{"formula": "CoCu3Ni4", "sg": "P4/mmm", "case": "fixed CoPt3Ni4 cell", "xc": "r²SCAN", "net magnetic moment μ [μB per atom]": 0.51}
{"formula": "Sr3As2", "sg": "R-3c", "xc": "HSE06", "calculated energy gap [eV]": 1.52}
{"formula": "Ga2AlP3", "sg": "Cm", "case": "+2% biaxial strain in (010), no Poisson relaxation", "xc": "PBEsol+D3(BJ)", "calculated lowest direct band-gap energy E_dir [eV]": 1.354}
{"formula": "SrCaAu2Ga2", "sg": "P-3m1", "case": "-2% uniaxial strain parallel to [0001]", "xc": "PBEsol", "remark": "doubtful: the k-mesh, or the interpolation on it, may be too coarse", "electronic density of states near the Fermi level (within about 0.2 eV) [states/eV per atom]": 0.547}
{"formula": "C6Br4O6Ru2", "sg": "C2/m", "case": "at 2 GPa", "xc": "GW (G0W0@HSE06)", "calculated energy gap [eV]": 4.93}
{"formula": "HfTiNi4Si4", "sg": "Cmmm", "xc": "MACE-MPA-0 (machine-learned potential)", "bulk modulus K [GPa]": 165}
{"formula": "Pb3In4O9", "sg": "R32", "case": "on the lattice of Ba3In4O9", "xc": "PBEsol", "electron effective mass m* [mₑ]": 0.73}
{"formula": "ZnHfO3", "sg": "R3c", "xc": "PBEsol", "formation energy [eV atom⁻¹]": -2.73}
{"formula": "Li2HfF6", "sg": "P312", "xc": "r²SCAN", "density [g/cc]": 5.024, "avg. NN distance rNN [angstrom]": 2.006, "cell length a [angstrom]": 5.107, "c lattice constant [angstrom]": 4.484, "avg. NN distance at the Hf site (6 neighbors) [angstrom]": 1.993}
{"formula": "MoV2N", "sg": "P4/nmm", "xc": "PET-OMat-S (machine-learned potential)", "remark": "without LO-TO splitting", "highest phonon wavenumber at q = 0 (without LO–TO splitting) [cm-1]": 551}
{"formula": "H5NCl2", "sg": "Imm2", "xc": "PBEsol+D3", "V/N [Å³ per atom]": 12.5}
{"formula": "Sc2V2SiGe", "sg": "I4mm", "xc": "r²SCAN", "V/N [Å³ per atom]": 16.8}
{"formula": "NbCo6Cu5", "sg": "Cmmm", "xc": "PBEsol", "calculated energy gap [eV]": 0.00}
{"formula": "K2MgCl2I2", "sg": "I4/mmm", "xc": "HSE06", "strong-absorption onset (α = 10 μm⁻¹) [eV]": 5.962, "589 nm reflectivity [%]": 7.735, "n(589 nm)": 1.771, "k (589 nm)": 0.000, "n(193 nm)": 2.350, "k (193 nm)": 0.247}
{"formula": "Mg2Cd2ZnSe5", "sg": "P1", "case": "fixed Mg2Cd2ZnS5 cell", "xc": "B1WC", "calculated energy gap [eV]": 2.80}
{"formula": "FeGe2", "sg": "P4/mmm", "case": "(100)-layered antiferromagnetic order", "xc": "PBEsol", "net magnetic moment μ [μB per atom]": 0.00}
{"formula": "HfCuIn", "sg": "P-62m", "xc": "SevenNet-0 (machine-learned potential)", "remark": "doubtful: it relaxed to a cell whose proportions differ from the given one's by over 8%; without LO-TO splitting", "highest phonon wavenumber at q = 0 (without LO–TO splitting) [cm-1]": 200}
{"formula": "BaIn4Sb2", "sg": "C2/m", "case": "+0.75% shear strain between [001] and [010]", "xc": "HSE06", "electronic density of states near the Fermi level (within about 0.2 eV) [states/eV per atom]": 0.234}
{"formula": "Bi2Sc2O", "sg": "P4/mmm", "case": "at 8 GPa", "xc": "PBEsol+SOC", "electronic density of states near the Fermi level (within about 0.2 eV) [states/eV per atom]": 0.788}
{"formula": "TaPtSe3Te", "sg": "Cm", "xc": "r²SCAN+D3(BJ)", "calculated energy gap [eV]": 0.00}
{"formula": "FeCo8", "sg": "I4/mmm", "case": "-2% uniaxial strain parallel to [110]", "xc": "HSE06", "calculated energy gap [eV]": 0.00}
{"formula": "Co5Cu3", "sg": "R-3m", "xc": "EAM (force field)", "V/N [Å³ per atom]": 11.4}
{"formula": "MoCrSb4", "sg": "Cm", "case": "+2.4% biaxial strain in the (001) plane, other dimensions held", "xc": "HSE06", "electronic density of states near the Fermi level (within about 0.4 eV) [states/eV per atom]": 0.331, "maximum local spin moment [μB]": 3.635}
{"formula": "SiI3F", "sg": "Pnma", "case": "at 4.5 GPa", "xc": "rVV10", "remark": "doubtful", "electron effective mass m* [mₑ]": 0.65}